First-principles data

Compound & Space group & Theory & Remark & Mixing energy relative to In₂PSb and Ga₂PSb in the R3m structure [meV atom⁻¹] \\
\hline
monoclinic GaInPSb & No. 6 & LAK & doubtful: it includes the strain energy of another functional's geometry & 23.57 \\